DFT results

BaPdWO6 (P312), (11-22) slab, top layer O, then 2 O, from the bulk band edges
functional: HSE06
electron affinity χ: 4.32 eV

BaAg2SnSe4 (I222), (001) slab, top layer AgSe2, then BaSn, from the bulk band edges
functional: r²SCAN+rVV10
electron affinity χ: 4.20 eV

CaNi2O3(O2) (Pmmn), (011) slab, top layer O, then O (out of NiO) and Ca, from the bulk band edges
functional: HSE06
electron affinity χ: 4.78 eV

Ba4TeSe2S (Imma), (001) surface, ending in Ba2SeS over Ba2TeSe, from the bulk band edges
functional: r²SCAN+rVV10
electron affinity χ: 2.09 eV

Ba6Y2W3O18 (R-3m), (10-14) slab, top layer Ba, then O, from the bulk band edges
functional: r2SCAN
electron affinity χ: 1.58 eV

ZrSe3 (Cmcm), (010) surface, ending in 2 Se over Zr, from the bulk band edges
functional: r²SCAN+rVV10
electron affinity χ: 5.02 eV

Ag3SbF12 (P-1), (001) slab, top layer F, then 2 F, from the bulk band edges
functional: r2SCAN
electron affinity χ: 8.25 eV

Sn2(BF4)F3 (Pnma), (100) slab, top layer 2 F, then SnB, F, 2 F, F and F, from the bulk band edges
functional: HSE06
electron affinity χ: 2.27 eV

CaMg2F6 (C2/m), (20-1) slab, top layer F, then Mg, from the bulk band edges
functional: r2SCAN
electron affinity χ: 1.21 eV

CoGeS (P21/c), (100) surface, ending in S over Co, from the bulk band edges
functional: r2SCAN
electron affinity χ: 5.12 eV

Y2MnSe4 (Fd-3m), (110) slab, top layer half a plane of YSe2, then YMnSe2, from the bulk band edges
functional: HSE06
electron affinity χ: 4.66 eV

RbK2TbV2O8 (P-3m1), (0001) slab, top layer half a plane of Rb, then O, from the bulk band edges
functional: HSE06
remark: 4f levels left out
electron affinity χ: 2.01 eV

BaGa2Si2O8 (C2/c), (11-1) slab, top layer O, then GaSi, 2 O and 4 O, from the bulk band edges
functional: r2SCAN
electron affinity χ: 2.25 eV

nickel(IV) oxide (NiO2) (P6_3mc), (0001) slab, top layer O, then Ni, from the bulk band edges
functional: r²SCAN+U+rVV10
electron affinity χ: 7.26 eV

Sr2Cu2S3 (C2/m), (310) surface, ending in Cu over Sr, from the bulk band edges
functional: HSE06
electron affinity χ: 2.59 eV

Rb2PbCr2O8 (R-3m), (11-20) surface, ending in 2 O over Rb2PbCr2O4, from the bulk band edges
functional: HSE06
electron affinity χ: 4.04 eV

strontium metagermanate (SrGeO3) (P-1), (011) slab, top layer Sr (out of SrO2), then O, 2 O (out of GeO3), O, SrGe, GeO (out of GeO3), O, Sr, 2 O (out of SrO2) and Ge2O2, from the bulk band edges
functional: r2SCAN
electron affinity χ: 1.22 eV

PX-phase lead(II) titanate, (001) slab, top layer half a plane of PbTiO3, then PbTiO3, from the bulk band edges
functional: HSE06
electron affinity χ: 2.85 eV

Cu3TeS3Cl (R3m), (11-20) surface, ending in CuTeSCl over Cu, from the bulk band edges
functional: HSE06
electron affinity χ: 4.25 eV

In2SiS3 (P-1), (01-1) slab, top layer In, then InS, from the bulk band edges
functional: HSE06
electron affinity χ: 3.11 eV

CuAu-ordered Ga2AsP, (001) slab, top layer half a plane of Ga, then P, from the bulk band edges
functional: HSE06
electron affinity χ: 3.26 eV

TiGeO4 (Cmmm), (010) surface, ending in O over TiGeO2, from the bulk band edges
functional: HSE06
electron affinity χ: 6.15 eV

bismuth orthotantalate (BiTaO4) (P-1), (001) slab, top layer O, then Bi, O, O, Ta and O, from the bulk band edges
functional: HSE06
electron affinity χ: 2.61 eV

MgHg2Te3 (Cc), (33-1) slab, top layer MgHg2Te3, then MgHg2Te3, from the bulk band edges
functional: r²SCAN+rVV10
electron affinity χ: 4.73 eV

V4Co5Sb5 (I-4), (110) surface, ending in half a plane of Sb over Co, from the bulk band edges
functional: r2SCAN
electron affinity χ: 3.89 eV

mercury difluoride (HgF2) (Fm-3m), (110) slab, top layer HgF2, then HgF2, from the bulk band edges
functional: HSE06
electron affinity χ: 5.68 eV

ZnCr2SnO6 (R3), (11-20) slab, top layer O, then O, O and ZnCr2Sn, from the bulk band edges
functional: r²SCAN+U
electron affinity χ: 4.08 eV

CaWO4 (I41/a), (101) surface, ending in O over O, W and O, from the bulk band edges
functional: HSE06
electron affinity χ: 4.72 eV

Cu2SiSe2S (Cmc21), (310) surface, ending in Se (out of SiSe2S) over Cu, SiSeS (out of SiSe2S) and Cu, from the bulk band edges
functional: r2SCAN
electron affinity χ: 4.03 eV

TlDyTe2 (R-3m), (0001) surface, ending in half a plane of Tl over Te, from the bulk band edges
functional: HSE06
remark: 4f levels left out
electron affinity χ: 2.37 eV

beta-tellurium(IV) oxide, (001) slab, top layer half a plane of Te, then half a plane of O, half a plane of O, half a plane of Te and Te, from the bulk band edges
functional: r²SCAN+rVV10
electron affinity χ: 2.31 eV

Tl3SbS4 (P-1), (010) slab, top layer Tl, then S, from the bulk band edges
functional: r²SCAN+rVV10
electron affinity χ: 3.42 eV